Task: estimate the GGA-PBEsol result for cubic Rh-Sn-Pb compound Rh4Sn7Pb [#215].
Answer: transverse speed of sound in a polycrystal 1.916 km/s and elastic Debye temperature 231.4 K

Task: estimate the PET-OMAD-S (machine-learned potential) result for tetragonal La2VAsO8 [#119].
Answer: transverse speed of sound in a polycrystal 2.518 km/s and elastic Debye temperature 334.2 K

Task: estimate the PET-OMat-S (machine-learned potential) result for rhombohedral LaYCoNiSe6 [#146].
Answer: transverse speed of sound in a polycrystal 1.875 km/s and elastic Debye temperature 228.6 K

Task: estimate the PET-OMAD-S (machine-learned potential) result for Sc6Cu4AlIn [I4/mmm].
Answer: transverse speed of sound in a polycrystal 2.750 km/s and elastic Debye temperature 349.9 K

Task: estimate the GGA-PBEsol result for orthorhombic barium lutetium copper selenide BaLuCuSe3 [#63].
Answer: transverse speed of sound in a polycrystal 2.045 km/s and elastic Debye temperature 234.4 K

Q: What does rev-vdW-DF2 give for GaBNAs [Amm2]?
A: The transverse speed of sound in a polycrystal is 2.737 km/s and the elastic Debye temperature is 357.6 K.

Task: estimate the HSE12s result for trigonal TaGeAs [#153].
Answer: transverse speed of sound in a polycrystal 2.788 km/s and elastic Debye temperature 365.4 K

Q: What does HSE06 hybrid DFT give for Cu2CdSiO4 [C2/m]?
A: The transverse speed of sound in a polycrystal is 2.942 km/s and the elastic Debye temperature is 434.3 K.

Task: estimate the PET-OMAD-S (machine-learned potential) result for cubic Nb-Pd-Pt compound Nb6PdPt [#200].
Answer: transverse speed of sound in a polycrystal 2.613 km/s and elastic Debye temperature 339.9 K

Task: estimate the GGA-PBEsol result for orthorhombic ordered Ga0.5Al0.5As0.75P0.25 [#35].
Answer: transverse speed of sound in a polycrystal 3.193 km/s and elastic Debye temperature 376.2 K

Task: estimate the GGA-PBEsol result for trigonal vanadium manganese gallium carbide VMn3Ga2C2 [#156].
Answer: transverse speed of sound in a polycrystal 3.922 km/s and elastic Debye temperature 585.2 K

Task: estimate the GGA-PBEsol result for AuBi [Cmcm].
Answer: transverse speed of sound in a polycrystal 0.811 km/s and elastic Debye temperature 93.31 K